Simulation summary

Formula, Space group, System, Theory, Remark, Result
WRu2Zn, Fm-3m, "neutral Zn vacancy, 32-atom cell, from the pure elements", hybrid DFT (HSE06), doubtful: it includes the strain energy of another functional's geometry, ΔEf 2.7 eV
RhBr3, C2/m, -, HISS, -, calculated E_gap 3.3 eV
LaYPS, No. 160, -, DFT-PBEsol, -, "near-Fermi-level density of states (DOS, window half-width ≈ 0.4 eV) 0.321 states/eV per atom"
TbNi2P2, No. 139, "(100) face, 7.7 Å slab", hybrid DFT (HSE06), -, magnetic moment per atom 1.3 μ_B/atom